Calculated properties

At the hybrid DFT (HSE06) level, a nearest-neighbor Al$_{Ti}$–N$_{O}$ pair in anatase titania in I4$_{1}$/amd, #141 (charge +1, spin 1/2, about Cs symmetry, nucleus: Ti with 6 O at 1.82 to 2.16 Å, 3.13 Å from the atom with the most spin) shows an isotropic part of the ⁴⁷Ti hyperfine tensor of 1.14 MHz, a dipolar hyperfine constant T for ⁴⁷Ti (A∥ = a$_{iso}$ + 2T) of 0.11 MHz, a C$_{Q}$(⁴⁷Ti) of 29.2 MHz, a nuclear quadrupole coupling asymmetry η of 0.30, a N↑ − N↓ in the atom's Voronoi cell of 0.001 electrons and a p-orbital spin population in the atom's PAW sphere of -0.001 electrons.